Computed values

Within r²SCAN, Tc2O3 (space group R-3c, no. 167) is found to have a mass density of 7.93 g/cc, an E_coh per atom of 5.54 eV per atom and a density of states at the Fermi energy of 0.585 per eV per atom.
MoNiIrSi2 (space group Pnma, no. 62) was studied in r²SCAN, where its mass density equals 10.18 g/cc, its E_coh per atom equals 5.68 eV per atom and its density of states at the Fermi energy equals 0.502 per eV per atom.
MgZnBeS3 (space group Cm, no. 8) was studied in r2SCAN+rVV10, where its calculated direct band gap equals 3.06 eV.
Within r2SCAN+U, NiIn3O6 (space group R-3, no. 148) (remark: the magnetic order is undecided) is found to have a maximum local magnetic moment of 1.52 Bohr magnetons, a magnetization of 0.10 T, a Fermi-level spin polarization magnitude of 100 % and a magnetic energy difference ΔE = E_other − EFM (lowest-energy other order) of 0.0 meV per magnetic atom.
Within r2SCAN+rVV10, LaNi2Ag3Sb4 (space group Cm) (no spin) is found to have a calculated electronic band gap of 0.00 eV.
Within r2SCAN+rVV10, GeAs2 (space group P-421m) (no spin) is found to have a mean atomic volume of 24.1 Å3/atom.
Within r²SCAN, LuScOsAu (space group P4/nmm, no. 129) is found to have an E_form of -0.60 eV per atom.
Within r2SCAN+rVV10, Ru2IrO7 (space group P2_1/c, no. 14) is found to have a magnetic moment of 0.00 Bohr magnetons per atom.
MgZn2GaN3 (space group P6_3mc, no. 186) was studied in r²SCAN, where its mean atomic volume equals 11.7 Å3/atom.
Within r2SCAN+rVV10, a (010)-oriented surface of Ca2ZrS4 (space group Pbam, no. 55) is found to have a γ_surf of 0.76 J m-2.
Ag2PtZrO5 (space group Pnma, no. 62) was studied in r²SCAN, where its calculated direct band gap equals 1.10 eV.
Mn2CoB (space group C2/m, no. 12) was studied in r²SCAN, where its mass density equals 7.04 g/cc, its energy above the convex hull of competing phases equals 177 meV/atom, its E_coh per atom equals 4.51 eV per atom and its density of states at the Fermi energy equals 0.34 per eV per atom.
Li2NiO2 (space group P-3m1, no. 164) was studied in r2SCAN+U, where its E_form equals -1.71 eV per atom.
Within r²SCAN, MnCuAs (space group P4/nmm, no. 129) is found to have a magnetic moment of 0.00 Bohr magnetons per atom.
Hg3Bi2P4 (space group Cm, no. 8) was studied in r2SCAN+rVV10, where its E_form equals 0.03 eV per atom.
In2W2O7 (space group C2/c, no. 15) was studied in HSE06, where its mean atomic volume equals 15.4 Å3/atom.